First-principles data

With ωB97M-V//ωB97X-D3(BJ), we obtain for the reactant complex of the gas-phase protolysis Ru(dmpd)2 + HCOOH → Ru(HCOO)(dmpd) + Hdmpd (singlet; Hdmpd: 2,4-dimethyl-1,3-pentadiene, dmpd: 2,4-dimethylpentadienyl) (remark: not checked against measurements) a ΔH(298 K) relative to separated reactants of -35.0 kJ mol⁻¹.